Relaxed structures from a DFT study of these cases:
- an O vacancy with 2 N in place of 2 O beside it near the interface of amorphous HfO2 on amorphous In2O3
- an O vacancy near the interface of amorphous HfO2 on amorphous In2O3

They can include metastable forms and reference structures, such as a clean host or a free molecule. Learned potentials proposed many of the starting structures, and made any amorphous part.

A periodic cell (Hf40In52N2O155, charge +3, net moment 1 μB), relaxed in HSE06:
249
Lattice="11 0 0 0 11 0 0 0 26.2338" pbc="T T T"
O 7.946 3.541 0.006
O 9.489 7.116 0.149
O 10.984 9.498 0.116
Hf 5.453 5.539 0.3
O 5.776 9.551 0.3
In 9.624 0.031 0.513
O 10.931 4.528 0.461
In 1.779 5.584 0.496
O 1.305 0.919 0.639
O 3.758 6.493 0.6
O 7.665 0.829 0.673
O 2.549 3.627 1.156
O 2.724 9.581 1.182
In 0.52 2.749 1.336
In 5.756 0.422 1.416
In 4.349 8.322 1.441
O 8.619 9.296 1.42
O 6.397 7.288 1.54
O 3.837 1.294 1.67
In 10.664 8.254 1.817
O 9.874 1.505 2.007
In 8.147 2.897 2.118
O 5.51 4.725 2.116
O 1.006 6.616 2.355
In 2.139 0.108 2.514
In 4.237 3.153 2.629
O 6.275 2.103 2.657
O 8.339 4.87 2.851
O 0.069 3.613 3.176
In 7.687 9.184 3.2
O 0.259 9.99 3.236
O 5.85 10.233 3.208
In 6.646 6.035 3.313
In 10.284 5.501 3.4
O 4.155 7.571 3.414
O 9.522 7.537 3.461
In 2.43 6.484 3.967
In 10.134 0.967 4.111
O 1.347 1.398 4.124
O 3.283 4.515 4.143
O 8.482 2.312 4.229
O 3.018 10.244 4.283
In 6.503 1.08 4.515
O 4.332 2.159 4.49
O 6.906 7.779 4.477
O 8.255 10.598 4.642
In 1.482 3.439 4.669
In 4.744 9.095 4.766
O 0.827 5.456 5.014
In 1.098 9.508 5.119
O 6.417 5.171 5.312
In 8.904 7.493 5.466
O 9.306 5.498 5.56
O 2.155 7.779 5.581
In 3.264 0.85 5.72
In 8.151 3.776 5.658
In 4.746 3.896 5.693
O 5.284 10.953 5.986
O 6.53 2.57 6.135
O 10.312 8.89 6.223
O 10.085 0.786 6.252
O 1.168 3.171 6.729
O 4.727 8.243 6.739
In 8.735 10.3 6.725
N 1.789 10.732 6.781
In 10.908 5.076 6.952
In 6.088 6.526 7.04
O 4.29 5.432 7.128
O 7.68 7.985 7.064
O 3.927 2.506 7.155
O 9.467 3.454 7.33
In 2.953 7.098 7.369
In 5.725 1.482 7.688
In 10.94 1.812 7.829
O 1.708 5.439 8.041
N 1.226 10.78 7.986
O 7.245 10.97 8.004
In 5.65 9.51 8.233
O 10.253 6.803 8.322
In 0.148 8.876 8.257
In 2.786 3.703 8.386
O 7.328 5.274 8.529
O 4.403 0.138 8.867
O 1.872 7.961 8.924
In 8.28 7.317 9.002
O 9.265 9.391 8.971
O 5.978 7.614 9.064
In 8.67 3.641 9.258
O 1.494 2.3 9.402
O 6.363 2.455 9.451
O 9.525 1.679 9.694
In 2.373 0.367 9.777
O 10.523 4.456 9.759
In 0.815 6.16 9.782
O 3.931 4.367 10.006
In 5.946 4.543 9.972
In 8.325 10.938 10.048
O 6.364 9.975 10.385
In 5.466 0.897 10.707
In 0.459 3.15 11.047
O 8.027 7.408 11.075
O 7.783 4.182 11.171
In 5.659 8.031 11.152
O 1.157 10.318 11.162
O 3.582 7.467 11.296
O 3.586 1.115 11.364
O 0.396 7.274 11.447
O 1.632 4.935 11.53
O 5.774 5.915 11.595
In 3.684 5.438 11.926
In 1.99 8.593 11.942
O 9.081 10.226 11.947
O 7.128 0.991 11.957
In 9.668 8.231 12.041
In 8.257 2.665 12.494
O 1.049 1.857 12.613
In 7.634 5.857 12.615
O 10.174 3.702 12.717
In 10.858 0.033 12.835
O 4.426 3.729 13.04
In 3.099 2.204 13.063
In 0.199 5.522 13.057
O 5.912 8.776 13.121
In 7.354 10.277 13.329
O 9.424 6.638 13.381
O 0.107 9.016 13.435
O 3.133 9.064 13.599
O 9.333 1.502 13.868
O 7.114 3.357 14.111
O 3.994 6.082 14.142
O 1.461 4.045 14.253
O 6.738 5.954 14.496
O 3.751 1.014 14.596
Hf 0.104 2.591 14.552
Hf 4.538 8.088 14.718
O 0.608 0.556 14.806
Hf 5.377 4.33 14.79
O 0.796 6.543 14.769
O 8.678 9.164 14.763
In 2.319 10.45 14.878
O 6.936 0.376 15.098
Hf 10.507 8.124 15.236
Hf 2.418 5.531 15.528
Hf 7.972 2.209 15.621
O 9.651 3.603 15.597
O 6.17 8.381 15.819
O 1.248 8.916 15.807
O 3.58 3.863 15.88
O 3.912 9.768 16.12
Hf 4.95 0.639 16.238
O 5.927 2.604 16.273
O 9.277 6.514 16.285
O 3.351 7.211 16.306
Hf 7.207 6.827 16.385
O 9.192 0.839 16.543
O 0.895 2.341 16.545
Hf 8.114 10.073 16.516
O 5.745 5.352 16.651
O 10.088 9.436 16.963
Hf 9.413 4.72 17.276
O 1.736 5.04 17.362
Hf 2.328 8.539 17.441
Hf 0.085 0.741 17.476
O 8.048 3.23 17.464
O 6.311 10.731 17.462
O 3.666 1.188 17.632
Hf 2.56 3.112 17.641
O 7.841 8.362 17.75
O 1.562 10.423 17.931
Hf 6.24 3.993 17.987
O 0.69 7.498 18.143
O 7.658 5.613 18.223
O 4.378 3.486 18.545
O 10.614 4.442 18.791
O 8.498 10.362 18.845
O 1.498 1.692 18.947
Hf 9.944 8.605 18.857
O 10.097 1.53 19.068
Hf 6.583 9.678 19.138
O 3.197 9.037 19.273
Hf 2.936 0.163 19.412
Hf 1.212 5.82 19.375
O 5.843 7.851 19.449
O 2.123 3.893 19.649
O 3.154 6.257 19.589
O 9.067 7.164 19.927
O 4.992 10.758 19.883
O 6.14 4.457 20.072
Hf 0.242 2.928 20.159
Hf 7.15 6.397 20.203
O 10.526 9.875 20.269
Hf 8.937 0.586 20.466
Hf 4.08 3.67 20.533
O 7.204 1.772 20.607
Hf 4.037 7.63 20.561
O 0.527 7.4 20.663
O 3.653 1.7 20.802
O 7.193 10.228 21.077
O 0.278 4.906 21.204
O 1.934 10.737 21.24
O 9.579 2.481 21.341
O 8.363 5.167 21.375
Hf 5.625 0.749 21.547
O 5.494 6.597 21.578
Hf 7.429 3.457 21.83
Hf 9.902 6.519 21.848
Hf 0.875 9.068 21.752
O 1.079 2.465 22.032
O 3.202 4.68 22.04
O 7.745 7.661 21.994
O 5.362 2.823 22.148
O 2.809 8.001 22.11
O 9.345 0.107 22.397
O 10.044 8.499 22.629
O 4.269 10.86 22.736
Hf 2.47 1.037 22.851
Hf 8.091 9.54 22.924
Hf 1.282 4.428 23.052
Hf 10.223 1.8 23.314
O 6.458 4.661 23.303
O 0.611 6.437 23.276
Hf 6.587 6.663 23.389
O 6.753 0.192 23.515
O 8.176 2.653 23.462
Hf 4.423 4.321 23.676
O 0.824 0.599 23.865
O 2.959 2.784 23.892
O 9.105 6.329 23.853
O 1.193 9.005 23.862
O 10.689 3.701 24.022
O 4.639 6.354 24.115
Hf 2.669 7.285 24.076
O 6.452 8.657 24.134
O 2.482 5.205 24.55
Hf 5.076 10.335 24.573
Hf 10.505 7.863 24.681
O 8.828 9.186 24.835
O 3.183 0.379 24.881
O 3.57 8.884 24.946
O 9.378 1.187 25.065
Hf 7.421 1.839 25.148
In 9.336 4.909 25.419
O 6.978 6.374 25.467
O 5.467 1.163 25.556
O 4.861 3.858 25.625
Hf 1.849 10.043 25.593
O 1.296 7.355 25.688
In 3.397 2.181 25.966
Hf 7.538 8.216 26.161

A periodic cell (Hf40In52O158), relaxed in r2SCAN:
250
Lattice="11 0 0 0 11 0 0 0 26.2338" pbc="T T T"
Hf 7.712 8.101 0.202
O 5.849 9.434 0.206
O 0.014 4.422 0.337
O 9.531 7.096 0.255
Hf 5.567 5.444 0.384
In 1.815 5.531 0.43
In 9.767 0.101 0.577
O 1.105 0.739 0.558
O 7.706 0.662 0.559
O 3.85 6.376 0.607
O 2.651 3.578 1.083
O 2.768 9.521 1.122
In 5.811 0.291 1.383
In 0.658 2.715 1.388
In 4.411 8.264 1.353
O 3.851 1.188 1.609
O 6.436 7.195 1.639
O 8.678 9.299 1.618
In 10.733 8.244 1.822
O 9.792 1.714 1.917
In 8.03 3.023 2.071
O 5.598 4.592 2.18
O 1.023 6.556 2.276
In 2.186 0.039 2.465
O 6.246 1.993 2.573
In 4.232 3.019 2.674
O 8.328 5.021 2.665
O 0.454 9.849 2.981
O 0.017 3.798 3.107
O 5.783 10.141 3.239
O 1.427 1.768 3.342
O 4.153 7.601 3.353
In 7.714 9.133 3.423
In 10.205 5.614 3.457
In 6.627 5.957 3.463
O 9.72 7.695 3.738
In 2.437 6.495 3.85
In 10.292 1.686 3.998
O 3.382 4.507 4.08
O 8.324 2.398 4.157
In 6.431 1.017 4.521
O 2.785 10.503 4.549
O 4.434 2.033 4.597
In 1.531 3.544 4.603
O 7.021 7.629 4.612
In 4.415 9.102 4.806
O 8.04 10.627 4.839
In 0.82 9.567 5.02
O 0.937 5.571 5.093
O 6.372 5.013 5.445
O 9.188 5.448 5.441
O 2.209 7.993 5.356
O 10.771 0.382 5.561
O 10.699 3.037 5.691
In 8.178 3.65 5.819
In 4.718 3.74 5.802
In 8.971 7.471 5.791
In 3.32 0.872 6.129
O 6.656 2.318 6.226
O 5.185 10.72 6.157
O 2.136 2.635 6.411
O 10.369 8.921 6.503
In 9.021 10.596 6.642
O 4.608 8.017 6.662
In 10.715 4.896 6.829
O 4.104 5.307 7.136
In 5.976 6.415 7.141
In 2.702 6.935 7.1
O 7.538 7.999 7.192
In 0.371 1.705 7.297
O 4.314 2.452 7.533
O 9.296 3.324 7.631
O 1.907 10.996 7.593
O 1.498 5.181 7.939
In 5.721 9.447 7.907
In 6.062 1.464 7.982
O 9.907 6.46 8.064
O 7.448 10.832 8.101
O 10.147 0.282 8.326
In 2.908 3.723 8.44
O 7.169 5.288 8.622
O 1.63 7.838 8.594
In 0.407 9.501 8.55
O 4.694 0.045 9.031
In 8.196 7.274 9.076
O 5.897 7.759 9.111
O 1.434 2.307 9.259
In 8.691 3.687 9.517
In 0.507 6.25 9.487
In 2.648 0.519 9.592
O 9.602 8.929 9.633
O 6.576 2.455 9.739
In 8.648 10.911 9.982
O 3.952 4.436 10.057
In 5.958 4.53 10.192
O 10.465 4.579 10.172
O 1.365 10.108 10.43
O 9.345 1.907 10.673
In 5.531 0.887 10.95
O 6.65 10.082 10.857
In 0.365 2.917 11.088
O 7.932 7.394 11.155
O 3.547 7.492 11.212
In 5.633 8.094 11.159
O 3.553 1.316 11.327
O 7.778 4.334 11.36
O 0.5 7.138 11.366
O 5.717 5.991 11.711
O 1.769 4.524 11.76
In 9.731 8.313 11.76
In 1.986 8.665 11.818
In 3.64 5.492 11.955
O 9.054 10.327 12.011
O 6.744 1.227 12.545
In 8.275 2.643 12.485
O 0.921 1.602 12.745
In 7.637 5.984 12.728
O 10.218 3.697 12.918
In 0.21 5.519 12.86
In 2.963 2.412 13.07
O 4.517 3.755 13.081
O 5.851 8.689 13.192
O 0.226 9.066 13.231
In 7.216 10.28 13.199
In 10.487 0.014 13.322
O 9.511 6.838 13.355
O 3.137 9.113 13.513
O 9.251 1.565 14.038
O 3.952 6.126 14.143
O 7.213 3.5 14.22
O 1.623 3.877 14.323
O 3.644 1.081 14.578
Hf 0.104 2.66 14.627
O 6.699 6.046 14.567
O 8.766 9.327 14.631
O 0.779 6.424 14.687
Hf 4.521 8.126 14.708
Hf 5.411 4.334 14.798
In 2.258 10.474 14.787
O 6.892 0.353 15.146
O 0.499 0.551 15.145
Hf 10.446 8.028 15.09
Hf 2.428 5.52 15.51
Hf 7.935 2.203 15.643
O 9.671 3.634 15.682
O 1.205 8.84 15.675
O 6.191 8.44 15.832
O 3.622 3.889 15.935
O 3.866 9.777 16.042
Hf 4.924 0.643 16.166
O 9.227 6.535 16.245
O 5.902 2.605 16.276
O 3.35 7.202 16.329
Hf 7.149 6.84 16.443
Hf 8.075 10.062 16.459
O 9.136 0.813 16.597
O 0.881 2.452 16.633
O 5.713 5.368 16.708
O 10.038 9.334 16.867
Hf 9.391 4.748 17.303
Hf 0.091 0.762 17.394
O 1.75 5.072 17.368
Hf 2.255 8.531 17.36
O 8.042 3.229 17.505
O 6.245 10.719 17.466
O 3.659 1.172 17.61
Hf 2.579 3.129 17.637
O 7.834 8.363 17.756
O 1.522 10.414 17.86
Hf 6.239 3.988 18.002
O 0.666 7.487 18.133
O 7.653 5.62 18.25
O 4.403 3.435 18.56
O 10.618 4.451 18.792
Hf 9.903 8.606 18.786
O 8.489 10.363 18.803
O 10.087 1.538 19.034
O 1.509 1.661 18.96
Hf 6.574 9.659 19.098
O 3.173 9.019 19.177
Hf 2.931 0.14 19.353
Hf 1.224 5.818 19.366
O 5.847 7.818 19.371
O 2.136 3.884 19.632
O 3.168 6.236 19.603
O 9.078 7.166 19.899
O 4.965 10.693 19.898
Hf 0.247 2.908 20.12
O 6.139 4.448 20.09
Hf 7.153 6.381 20.218
O 10.509 9.861 20.235
Hf 8.95 0.567 20.418
Hf 4.098 3.652 20.529
Hf 4.041 7.663 20.505
O 7.212 1.763 20.589
O 0.539 7.38 20.672
O 3.683 1.68 20.773
O 7.191 10.198 21.041
O 0.298 4.883 21.19
O 1.947 10.713 21.192
O 9.598 2.446 21.328
O 8.437 5.098 21.288
Hf 5.629 0.741 21.519
O 5.49 6.63 21.517
Hf 0.858 9.07 21.724
Hf 7.457 3.45 21.826
Hf 9.912 6.492 21.831
O 1.119 2.44 21.976
O 3.213 4.679 22.014
O 7.814 7.546 21.994
O 2.805 8.031 22.053
O 5.38 2.812 22.156
O 9.328 0.074 22.361
O 10.027 8.482 22.637
O 4.266 10.884 22.713
Hf 2.484 1.021 22.807
Hf 8.05 9.508 22.866
Hf 1.323 4.397 23.006
O 6.466 4.729 23.22
O 0.652 6.41 23.244
Hf 10.246 1.735 23.266
Hf 6.496 6.753 23.386
O 6.793 0.265 23.499
O 8.225 2.725 23.489
Hf 4.455 4.334 23.645
O 6.169 8.781 23.628
O 0.824 0.527 23.771
O 3.001 2.764 23.843
O 1.177 8.964 23.825
O 9.202 6.228 23.89
O 10.754 3.614 23.962
O 4.566 6.378 23.983
Hf 2.643 7.269 24.003
O 2.497 5.174 24.528
Hf 5.045 10.274 24.518
Hf 10.487 7.808 24.673
O 8.588 8.947 24.786
O 3.141 0.356 24.859
O 3.554 8.849 24.913
O 9.409 1.114 25.006
Hf 7.435 1.706 25.079
In 9.399 4.674 25.302
O 6.879 6.497 25.441
O 5.466 1.11 25.548
O 4.935 3.857 25.573
Hf 1.806 10.01 25.565
O 1.307 7.331 25.667
In 3.524 2.161 25.905
O 7.852 3.517 26.18
O 10.882 9.423 26.195
